Calculated properties

PET-OMat-S (machine-learned potential) predicts that a neutral missing Sb atom (VSb) in Th3P4-type Th3Sb4 (28-atom cell, Sb-rich growth conditions) has a defect formation energy of 2.3 eV.
mBEEF gives orthorhombic molybdenum diphosphide (Cmc2_1, no. 36) a near-Fermi-level density of states (DOS, window half-width ≈ 0.4 eV) of 0.162 states/eV per atom.